Calculated properties

ordered Sn<sub>0.25</sub>Ge<sub>0.75</sub>(110) slab (No. 25), 7.1 Å slab, dangling bonds saturated with H / r2SCAN / slab thickness between the outermost non-H nuclei: 5.842 angstrom / closest contact distance among atoms other than hydrogen: 2.432 angstrom